{"compound": "LaTiNi2Zn", "space_group": "I-4m2", "method": "SevenNet-l3i5 (machine-learned potential)", "shear modulus (Hill average) [GPa]": 19.60, "Young's modulus (Hill average) [GPa]": 55.51, "elastic constant C11 [GPa]": 127.5, "elastic constant C12 [GPa]": 111.6, "elastic constant C13 [GPa]": 94.26, "elastic constant C33 [GPa]": 139.4}
{"compound": "Ti2BTe", "space_group": "R-3m", "method": "PET-OMat-S (machine-learned potential)", "volume [Å³ per atom]": 16.4}